Simulation summary

Formula; Case; Theory; Remark; ⁶⁹Ga Fermi-contact hyperfine constant [MHz]; Smallest-magnitude ⁶⁹Ga A-tensor principal value [MHz]; ⁶⁹Ga hyperfine tensor eigenvalue of second-largest magnitude [MHz]; Principal value of A(⁶⁹Ga) with the largest magnitude [MHz]
a-Ga2O3; "Ga atom (neighbours O at 1.82, 1.91 and 1.92 Å; nearest metal Ga at 2.84 Å; 2.06 Å from the defect) with the most spin in its sphere at interstitial H (charge 0; as a hydroxyl; nearest metals Ga at 2.1 Å, Ga at 2.4 Å, Ga at 2.6 Å, Ga at 2.9 Å and Ga at 3.4 Å)"; LAK on r2SCAN geometries; "not checked against measurements; a learned potential made the glass; the isotropic part lacks core polarization; this form is never the stable one in HSE06"; 2905; 2817; 2823; 3074
In-Ga-Zn oxide (amorphous, 1:4:1 metal atomic ratio); "Ga atom (neighbours O at 1.86, 1.86, 1.93, 1.95 and 1.98 Å; nearest metal In at 2.99 Å; 2.12 Å from the defect) at an O vacancy (charge +1; the missing O was bonded to 1 In and 3 Ga; nearest metals Ga at 1.8 Å, Ga at 2.1 Å, Ga at 2.5 Å, In at 2.5 Å and Ga at 3.2 Å)"; HSE06 on r2SCAN geometries; "not checked against measurements; a learned potential made the glass; this method's Ga and In couplings were 30 to 70% too small in two measured radicals; the isotropic part lacks core polarization; this form is never the stable one in HSE06"; 4.7; 0.8; 1.3; 11.8
amorphous gallium zinc oxide with an atomic Ga:Zn ratio of 5:1; "Ga atom (neighbours O at 1.90, 1.95, 1.96, 2.00, 2.02 and 2.05 Å; nearest metal Ga at 2.78 Å; 4.7 Å from the defect) at an O vacancy holding one H (charge 0; as H on metal; the missing O was bonded to 3 Ga; nearest metals Ga at 1.6 Å, Ga at 1.8 Å, Ga at 2.3 Å, Ga at 3.4 Å and Ga at 3.5 Å)"; DFT-r2SCAN; "not checked against measurements; a learned potential made the glass; this method's Ga and In couplings were 30 to 70% too small in two measured radicals; the isotropic part lacks core polarization; this form is never the stable one in HSE06"; 70.9; 68.2; 68.3; 76.4
low-density amorphous InGaZnO4 (5.24 g/cm³); "Ga atom (neighbours O at 1.82, 1.83 and 1.83 Å; nearest metal Zn at 2.77 Å; 1.51 Å from the defect) with the most spin in its sphere at an O vacancy (charge +1; the missing O was bonded to 1 Ga and 2 Zn; nearest metals Ga at 1.5 Å, Zn at 1.8 Å, Zn at 2.1 Å, Zn at 3.4 Å and Ga at 3.6 Å)"; LAK on r2SCAN geometries; "not checked against measurements; a learned potential made the glass; the isotropic part lacks core polarization; this form is never the stable one in HSE06"; 931; 873; 875; 1045
amorphous gallium zinc oxide with an atomic Ga:Zn ratio of 1:1; "Ga atom (neighbours O at 1.81, 1.85, 1.91 and 1.94 Å; nearest metal Ga at 2.87 Å; 3.19 Å from the defect) at interstitial H (charge 0; as H on metal; nearest metals Zn at 1.8 Å, Zn at 1.9 Å, Ga at 2.5 Å, Ga at 3.2 Å and Zn at 3.5 Å)"; HSE06 on r2SCAN geometries; "a learned potential made the glass; the structure isn't a minimum in HSE06; this method's Ga and In couplings were 30 to 70% too small in two measured radicals; the isotropic part lacks core polarization; this form is never the stable one in HSE06"; -24.6; -23.5; -24.9; -25.4
In-Ga-Zn oxide (amorphous, 1:3:2 metal atomic ratio); "Ga atom (neighbours O at 1.80, 1.87 and 1.90 Å; nearest metal Zn at 2.79 Å; 1.58 Å from the defect) at an O vacancy (charge +1; the missing O was bonded to 1 Ga and 3 Zn; nearest metals Zn at 1.4 Å, Ga at 1.6 Å, Ga at 3.2 Å, Zn at 3.2 Å and Ga at 3.6 Å)"; DFT-r2SCAN; "not checked against measurements; a learned potential made the glass; this method's Ga and In couplings were 30 to 70% too small in two measured radicals; the isotropic part lacks core polarization; this form is never the stable one in HSE06"; 933; 873; 876; 1050
amorphous indium gallium oxide with an atomic In:Ga ratio of 1:5; "Ga atom (neighbours O at 1.86, 1.89 and 1.89 Å; nearest metal Ga at 2.86 Å; 1.94 Å from the defect) with the most spin in its sphere at an O vacancy holding one H (charge 0; as H on metal; the missing O was bonded to 3 Ga; nearest metals Ga at 1.9 Å, Ga at 1.9 Å, Ga at 2.0 Å, Ga at 3.1 Å and Ga at 3.6 Å)"; HSE06 on r2SCAN geometries; "not checked against measurements; a learned potential made the glass; this method's Ga and In couplings were 30 to 70% too small in two measured radicals; the isotropic part lacks core polarization; this form is never the stable one in HSE06"; 3932; 3839; 3841; 4115
In-Ga-Zn oxide (amorphous, 1:3:6 metal atomic ratio); "Ga atom (neighbours O at 1.82, 1.83, 1.87 and 1.87 Å; nearest metal Ga at 2.95 Å; 2.91 Å from the defect) at interstitial H (charge 0; as H on metal; nearest metals Zn at 1.8 Å, Zn at 1.8 Å, Ga at 2.9 Å, Ga at 2.9 Å and Zn at 3.2 Å)"; HSE06 on r2SCAN geometries; "a learned potential made the glass; the structure isn't a minimum in HSE06; this method's Ga and In couplings were 30 to 70% too small in two measured radicals; the isotropic part lacks core polarization; this form is never the stable one in HSE06"; -17.2; -16.9; -17.1; -17.6
In-Ga-Zn oxide (amorphous, 1:1:4 metal atomic ratio); "Ga atom (neighbours O at 1.81, 1.83 and 1.85 Å; nearest metal Zn at 2.80 Å; 1.88 Å from the defect) with the most spin in its sphere at an O vacancy (charge +1; the missing O was bonded to 1 Ga and 2 Zn; nearest metals Zn at 1.8 Å, Ga at 1.9 Å, Zn at 2.3 Å, Zn at 3.5 Å and Zn at 3.6 Å)"; HSE06 on r2SCAN geometries; "not checked against measurements; a learned potential made the glass; this method's Ga and In couplings were 30 to 70% too small in two measured radicals; the isotropic part lacks core polarization; this form is never the stable one in HSE06"; 997; 936; 938; 1117
amorphous Ga-Zn oxide (Ga:Zn = 2:1); "Ga atom (neighbours O at 1.86, 1.86, 1.89 and 1.94 Å; nearest metal Ga at 3.09 Å; 4.28 Å from the defect) at an O vacancy (charge +1; the missing O was bonded to 2 Ga and 2 Zn; nearest metals Ga at 1.8 Å, Ga at 2.0 Å, Zn at 2.5 Å, Zn at 2.5 Å and Zn at 2.8 Å)"; HSE06 on r2SCAN geometries; "not checked against measurements; a learned potential made the glass; this method's Ga and In couplings were 30 to 70% too small in two measured radicals; the isotropic part lacks core polarization; this form is never the stable one in HSE06"; 382; 373; 374; 399
amorphous indium gallium oxide with an atomic In:Ga ratio of 1:2; "Ga atom (neighbours O at 1.82, 1.82 and 1.86 Å; nearest metal In at 2.82 Å; 1.54 Å from the defect) at an O vacancy (charge +1; the missing O was bonded to 1 In and 2 Ga; nearest metals Ga at 1.5 Å, Ga at 2.1 Å, In at 2.2 Å, Ga at 3.4 Å and Ga at 3.4 Å)"; LAK on r2SCAN geometries; "not checked against measurements; a learned potential made the glass; the isotropic part lacks core polarization; this form is never the stable one in HSE06"; 788; 722; 727; 915
amorphous indium gallium oxide with an atomic In:Ga ratio of 1:1; "Ga atom (neighbours O at 1.84, 1.88, 1.88 and 1.90 Å; nearest metal Ga at 3.07 Å; 4.72 Å from the defect) at an O vacancy (charge +1; the missing O was bonded to 3 Ga; nearest metals Ga at 1.8 Å, Ga at 2.5 Å, Ga at 2.7 Å, In at 3.0 Å and Ga at 3.3 Å)"; DFT-r2SCAN; "not checked against measurements; a learned potential made the glass; it may ionize in a larger cell; this method's Ga and In couplings were 30 to 70% too small in two measured radicals; the isotropic part lacks core polarization; this form is never the stable one in HSE06"; 158; 155; 155; 165
In-Ga-Zn oxide (amorphous, 1:1:2 metal atomic ratio); "Ga atom (neighbours O at 1.81, 1.85, 1.88 and 1.94 Å; nearest metal Zn at 2.82 Å; 2.52 Å from the defect) at interstitial H (charge 0; as H on metal; nearest metals Zn at 1.8 Å, Zn at 1.8 Å, Ga at 2.5 Å, Zn at 2.9 Å and Zn at 3.0 Å)"; DFT-r2SCAN; "a learned potential made the glass; the structure isn't a minimum in HSE06; this method's Ga and In couplings were 30 to 70% too small in two measured radicals; the isotropic part lacks core polarization; this form is never the stable one in HSE06"; -41.2; -39.8; -40.5; -43.1
amorphous gallium zinc oxide with an atomic Ga:Zn ratio of 1:2; "Ga atom (neighbours O at 1.82, 1.83 and 1.87 Å; nearest metal Zn at 2.84 Å; 1.81 Å from the defect) with the most spin in its sphere at an O vacancy (charge +1; the missing O was bonded to 2 Ga and 2 Zn; nearest metals Zn at 1.7 Å, Ga at 1.8 Å, Ga at 2.2 Å, Zn at 2.9 Å and Ga at 3.6 Å)"; DFT-r2SCAN; "not checked against measurements; a learned potential made the glass; this method's Ga and In couplings were 30 to 70% too small in two measured radicals; the isotropic part lacks core polarization; this form is never the stable one in HSE06"; 1074; 1013; 1022; 1188
amorphous gallium zinc oxide with an atomic Ga:Zn ratio of 1:5; "Ga atom (neighbours O at 1.82, 1.85 and 1.86 Å; nearest metal Ga at 2.90 Å; 2.0 Å from the defect) with the most spin in its sphere at an O vacancy (charge +1; the missing O was bonded to 2 Ga and 1 Zn; nearest metals Ga at 1.8 Å, Ga at 2.0 Å, Zn at 2.6 Å, Zn at 3.0 Å and Zn at 3.4 Å)"; LAK on r2SCAN geometries; "not checked against measurements; a learned potential made the glass; the isotropic part lacks core polarization; this form is never the stable one in HSE06"; 794; 738; 740; 904
amorphous In-Ga oxide (In:Ga = 2:1); "Ga atom (neighbours O at 1.82, 1.86 and 1.88 Å; nearest metal In at 3.25 Å; 2.13 Å from the defect) with the most spin in its sphere at an O vacancy (charge +1; the missing O was bonded to 1 In and 2 Ga; nearest metals Ga at 2.1 Å, Ga at 2.5 Å, In at 2.6 Å, In at 3.3 Å and Ga at 3.3 Å)"; HSE06 on r2SCAN geometries; "not checked against measurements; a learned potential made the glass; it may ionize in a larger cell; this method's Ga and In couplings were 30 to 70% too small in two measured radicals; the isotropic part lacks core polarization; this form is never the stable one in HSE06"; 2347; 2285; 2286; 2471